DFT results

kappa-Al2O3, electron transport
functional: r2SCAN with spin–orbit coupling
Seebeck coefficient (1e+18 cm⁻³ doping, 900 K): -516 uV/K
Seebeck coefficient (1e+19 cm⁻³ doping, 900 K): -320 uV/K
Seebeck coefficient (1e+20 cm⁻³ doping, 900 K): -142 uV/K

RbIO3 (R3m)
functional: r²SCAN
wavenumber of the most intense infrared band: 721 cm-1
highest infrared intensity among the vibrational modes: 1638 km/mol
ΣI_IR: 2285 km/mol
highest polar LO phonon frequency: 807 cm-1

GeO (Pca2_1, orthorhombic), 600 K
functional: r2SCAN+rVV10
a-axis lattice thermal conductivity of a single 100 nm grain: 3.7 W/(m K)
b-axis lattice thermal conductivity of a single 100 nm grain: 1.1 W/(m K)
lattice thermal conductivity κL of an individual 100 nm crystallite along the c axis: 7.0 W/(m K)

CuS2Tm (Pnma, orthorhombic), 300 K
functional: r²SCAN
frequency at 50% cumulative lattice thermal conductivity for 100 nm grains: 46 cm-1
frequency at 90% cumulative lattice thermal conductivity for 100 nm grains: 126 cm-1